Simulation summary

[rev-vdW-DF2] Bi₂Po₂Te (R-3m, rhombohedral): density = 8.82 g/cm³, energy above competing phases = -17 meV/atom
[r2SCAN] Sr₂MnSi₂O₇ melilite: density = 3.88 g/cm³, energy above competing phases = -10 meV/atom, cohesive energy = 6.06 eV/atom